* V2W2CN3 in No. 42, P substitutional on N (next to 4 V and 2 W), 1 out of 9: AM05 density of states within about 0.4 eV of the Fermi level 0.291 states/eV per atom
* Co-Al compound Co2Al5 in No. 194, Sn substitutional on Co (12-fold site), 1 out of 8: OFR2 density of states within about 0.4 eV of the Fermi level 0.374 states/eV per atom
* palladium bismuth oxide (Pd2BiO4) in No. 2, Sn substitutional on Bi, 1 out of 4: HSE (remark: doubtful: a missing or small moment may come from starting with too little spin, or none) density of states within about 0.4 eV of the Fermi level 0.157 states/eV per atom
* Cu2AlTeSe2 in No. 8: r²SCAN density of states within about 0.4 eV of the Fermi level 0.542 states/eV per atom
* cobalt hafnium silicide (Co2Hf3Si4) in No. 12, neutral Co-site vacancy, 27-atom supercell: OFR2 density of states within about 0.4 eV of the Fermi level 0.519 states/eV per atom
* titanium niobium aluminum carbide (Ti3Nb2Al2C3) in No. 160, neutral C-site vacancy (site 3 of 3), 40-atom supercell: HSE density of states within about 0.4 eV of the Fermi level 0.325 states/eV per atom
* Ir-Al compound IrAl2 in No. 157, Sn substitutional on Al (13-fold site), 1 out of 36: rev-vdW-DF2 density of states within about 0.4 eV of the Fermi level 0.239 states/eV per atom
* La3PbC in R-3m, Al substituting for Pb, 1 in 7: r2SCAN+SOC density of states within about 0.4 eV of the Fermi level 0.493 states/eV per atom
* 1T-tantalum(IV) sulfide, Y substitutional on Ta, 1 out of 9: optB86b-vdW density of states within about 0.4 eV of the Fermi level 0.449 states/eV per atom
* Y-Ru-Pt-Ga compound Y2RuPt3Ga4 in No. 115, neutral Y interstitial, 30-atom supercell: BEEF-vdW density of states within about 0.4 eV of the Fermi level 0.457 states/eV per atom
* Nb-Cu compound Nb3Cu in No. 223: GGA-PBEsol density of states within about 0.4 eV of the Fermi level 1.137 states/eV per atom
* Zr3Al2 in P42/mnm: HSE density of states within about 0.4 eV of the Fermi level 0.754 states/eV per atom
* Pt7PdGe2Si6 in No. 6, neutral Pt-site vacancy (site 2 of 7), 32-atom supercell: HISS density of states within about 0.4 eV of the Fermi level 0.189 states/eV per atom
* Hf-Co-Al compound HfCoAl2 in No. 123, neutral Co interstitial, 32-atom supercell: GGA-PBEsol density of states within about 0.4 eV of the Fermi level 0.639 states/eV per atom, spin polarisation near the Fermi level -4.42 %, largest spin moment on one atom 0.416 μB
* diiron silicide in No. 164, Pb substitutional on Si, 1 out of 12: HSE12 density of states within about 0.4 eV of the Fermi level 0.278 states/eV per atom, spin polarisation near the Fermi level -44.31 %, net spin moment of the cell 59.6 μB, largest spin moment on one atom 3.120 μB
* lanthanum nickel oxide (LaNiO3) in No. 167, Pd substitutional on Ni, 1 out of 8: GGA-PBEsol density of states within about 0.4 eV of the Fermi level 0.388 states/eV per atom